DFT results

With HSE06, we obtain for sodium chromium oxide [No. 12] a computed E_g of 4.8 eV.

Calculations on LiAlO2 [P41212] with HSE06@PBE yield a computed E_g of 6.4 eV.